First-principles data

compound  space group  functional  result
Y3MgIn  Cmcm  DFT-r2SCAN  ⟨q_Bader⟩(Y) 0.99 e; ⟨q_Bader⟩(Mg) -0.30 e; ⟨q_Bader⟩(In) -2.38 e
Sc3Pd12Cu  P4/mmm, tetragonal  DFT-r2SCAN  ⟨q_Bader⟩(Sc) 1.66 e; ⟨q_Bader⟩(Pd) -0.44 e; ⟨q_Bader⟩(Cu) 0.30 e
LaCuSi3  I4mm, tetragonal  DFT-r2SCAN  ⟨q_Bader⟩(La) 1.52 e; ⟨q_Bader⟩(Cu) -0.44 e; ⟨q_Bader⟩(Si) -0.36 e
Mg4Ag15Ga  P4/mmm  DFT-r2SCAN  ⟨q_Bader⟩(Mg) 1.57 e; ⟨q_Bader⟩(Ag) -0.43 e; ⟨q_Bader⟩(Ga) 0.24 e
La2HfRh3As4  P-4m2  DFT-r2SCAN  ⟨q_Bader⟩(La) 1.57 e; ⟨q_Bader⟩(Hf) 1.55 e; ⟨q_Bader⟩(Rh) -0.67 e; ⟨q_Bader⟩(As) -0.67 e
Ca6Pd2O  P21/c  DFT-r2SCAN  ⟨q_Bader⟩(Ca) 1.24 e; ⟨q_Bader⟩(Pd) -2.93 e; ⟨q_Bader⟩(O) -1.59 e
ordered Ni3Ge0.25Si0.75  P4/mmm, tetragonal  DFT-r2SCAN  ⟨q_Bader⟩(Ni) -0.13 e; ⟨q_Bader⟩(Ge) 0.23 e; ⟨q_Bader⟩(Si) 0.46 e
Ca2LaInTe4  P2/m, monoclinic  r²SCAN+rVV10  ⟨q_Bader⟩(Ca) 1.47 e; ⟨q_Bader⟩(La) 1.74 e; ⟨q_Bader⟩(In) 0.50 e; ⟨q_Bader⟩(Te) -1.30 e
Sr4SbAsBr2  P2/m, monoclinic  r²SCAN+rVV10  ⟨q_Bader⟩(Sr) 1.45 e; ⟨q_Bader⟩(Sb) -1.97 e; ⟨q_Bader⟩(As) -2.03 e; ⟨q_Bader⟩(Br) -0.90 e
Th6IrCl15  Im-3m, cubic  r²SCAN+rVV10  ⟨q_Bader⟩(Th) 2.27 e; ⟨q_Bader⟩(Ir) -2.96 e; ⟨q_Bader⟩(Cl) -0.71 e
3R-MoSe2  R3m, rhombohedral  r²SCAN+rVV10  ⟨q_Bader⟩(Mo) 1.06 e; ⟨q_Bader⟩(Se) -0.53 e
ScRuH3  Cmc21  DFT-r2SCAN  ⟨q_Bader⟩(Sc) 1.75 e; ⟨q_Bader⟩(Ru) -0.34 e; ⟨q_Bader⟩(H) -0.47 e
Rb2CdBr4  P21/m, monoclinic  r²SCAN+rVV10  ⟨q_Bader⟩(Rb) 0.86 e; ⟨q_Bader⟩(Cd) 0.98 e; ⟨q_Bader⟩(Br) -0.67 e
Ca6GaSi2  Immm, orthorhombic  DFT-r2SCAN  ⟨q_Bader⟩(Ca) 1.23 e; ⟨q_Bader⟩(Ga) -2.49 e; ⟨q_Bader⟩(Si) -2.14 e
Cu2Al3  P-3m1, trigonal  DFT-r2SCAN  ⟨q_Bader⟩(Cu) -2.23 e; ⟨q_Bader⟩(Al) 1.49 e
TiCu2  I4/mmm, tetragonal  DFT-r2SCAN  ⟨q_Bader⟩(Ti) 1.32 e; ⟨q_Bader⟩(Cu) -0.66 e